Calculated properties

Crystal, Space group, Case, Functional, avg. transverse strain ε_T [%]
rhombohedral Ge7Si3, "R3m, #160", +1.5% uniaxial strain along [0001], DFT-PBE, -0.209
trigonal CsK2ScV2O8, "P-3m1, #164", -3% uniaxial strain along [11-20], DFT-PBE, 0.882
SbVSe4, P-6m2, +0.5% uniaxial strain along [11-20], PBE+D3(BJ), -0.123
trigonal GaBP2, "P3m1, #156", -2% uniaxial strain along [0001], DFT-PBE, 0.304
wurtzite ZnSe, P63mc, -0.5% uniaxial strain along [0001], DFT-PBEsol, 0.135
tetragonal Ba3TaTi2O9, "P4/mmm, #123", -1% uniaxial strain along [110], DFT-PBE, 0.270
rhombohedral CuNbO3, "R-3c, #167", -2.4% uniaxial strain along [1-100], DFT (LDA), 1.044
rutile GeO2, P42/mnm, +2% uniaxial strain along [001], DFT-PBEsol, -0.704
trigonal Zn2SSe, "P3m1, #156", +3% uniaxial strain along [11-20], DFT (r2SCAN), -0.891
β-Si3N4, -, +0.75% uniaxial strain along [0001], DFT-PBEsol, -0.140
trigonal W3MoS3Se5, "P3m1, #156", -2% uniaxial strain along [11-20], PBE+D3(BJ), 0.330
trigonal PtSeTe, "P3m1, #156", +2% uniaxial strain along [1-100], r2SCAN+D3(BJ), -0.775
A7 Sb, -, +1% uniaxial strain along [11-20], DFT-PBEsol, -0.358
hexagonal La2O3, "P-3m1, #164", +1% uniaxial strain along [0001], DFT-PBE, -0.243
CaH12O6Br2, P321, -0.5% uniaxial strain along [0001], DFT-PBEsol, 0.109
trigonal Ga5AlP6, "P3m1, #156", +0.5% uniaxial strain along [1-100], DFT-PBE, -0.108